Simulation summary

Formula, Space group, Theory, Result
Mo₂Ta₅W₅, C2/m, r²SCAN, "unscreened plasma frequency ωp from the r²SCAN functional 6.05 eV; electrical resistivity of a square nanowire 8 nm wide at 300 K (r2SCAN) 17.7 μΩ-cm; phonon-limited electrical resistivity at 77 K from the Ziman formula 1.17 μΩ-cm; r2SCAN Drude scattering time τ at 300 K 16.4 fs; temperature coefficient of resistivity (TCR) due to electron-phonon scattering at 300 K, calculated with r2SCAN 0.366 % per K; r2SCAN electrical resistivity anisotropy ratio (max/min) 1.26"
N₅Sc₆, C2/m, r²SCAN, "unscreened plasma frequency ωp from the r²SCAN functional 3.03 eV; electrical resistivity of a square nanowire 8 nm wide at 300 K (r2SCAN) 44.3 μΩ-cm; Ziman resistivity ρe-ph at T = 77 K (r²SCAN) 0.55 μΩ-cm; r2SCAN Drude scattering time τ at 300 K 27.8 fs; temperature coefficient of resistivity (TCR) due to electron-phonon scattering at 300 K, calculated with r2SCAN 0.520 % per K; r2SCAN electrical resistivity anisotropy ratio (max/min) 1.30"
AuLa₂Ni₂, Cmmm, r²SCAN, "unscreened plasma frequency ωp from the r²SCAN functional 4.17 eV; electrical resistivity of a square nanowire 8 nm wide at 300 K (r2SCAN) 41.8 μΩ-cm; Ziman resistivity ρe-ph at T = 77 K (r²SCAN) 7.40 μΩ-cm; r2SCAN Drude scattering time τ at 300 K 7.9 fs; temperature coefficient of resistivity (TCR) due to electron-phonon scattering at 300 K, calculated with r2SCAN 0.344 % per K; electrical resistivity anisotropy ratio (max/min) 1.27"
Y6IrS5, C2/m, r²SCAN, "unscreened plasma frequency ωp from the r²SCAN functional 2.33 eV; electrical resistivity of a square nanowire 8 nm wide at 300 K (r2SCAN) 130.4 μΩ-cm; phonon-limited electrical resistivity at 77 K from the Ziman formula 19.18 μΩ-cm; r2SCAN Drude scattering time τ at 300 K 7.7 fs; temperature coefficient of resistivity (TCR) due to electron-phonon scattering at 300 K, calculated with r2SCAN 0.360 % per K; r2SCAN electrical resistivity anisotropy ratio (max/min) 1.45"
Sc₅Se₇, C2/m, r²SCAN, "unscreened plasma frequency ωp from the r²SCAN functional 1.87 eV; electrical resistivity of a square nanowire 8 nm wide at 300 K (r2SCAN) 69.0 μΩ-cm; Ziman resistivity ρe-ph at T = 77 K (r²SCAN) 12.72 μΩ-cm; r2SCAN Drude scattering time τ at 300 K 13.7 fs; temperature coefficient of resistivity (TCR) due to electron-phonon scattering at 300 K, calculated with r2SCAN 0.376 % per K; electrical resistivity anisotropy ratio (max/min) 10.35"
Zr5Pb3Si, P63/mcm, r²SCAN, "unscreened plasma frequency ωp from the r²SCAN functional 2.70 eV; electrical resistivity of a square nanowire 8 nm wide at 300 K (r2SCAN) 46.2 μΩ-cm; Ziman resistivity ρe-ph at T = 77 K (r²SCAN) 10.80 μΩ-cm; electron mean free time in the Drude model at 300 K 10.54 fs; temperature coefficient of resistivity (TCR) due to electron-phonon scattering at 300 K, calculated with r2SCAN 0.359 % per K; r2SCAN electrical resistivity anisotropy ratio (max/min) 2.63"